[r2SCAN+rVV10] O7 Pd1 S1 V1 (P21, no. 4): density = 3.54 g/cm³, energy relative to competing phases = 75 meV atom⁻¹, cohesive energy = 4.72 eV per atom